monoclinic W3Mo2S6Se4 (Cm, no. 8), nanosheet, 1 layer
functional: r2SCAN+D3(BJ)
mean electron mass: 0.39 electron masses

triclinic Mg4SnGe3N8 (P1, no. 1)
functional: DFT (PBEsol)
volume: 12.3 Å³ per atom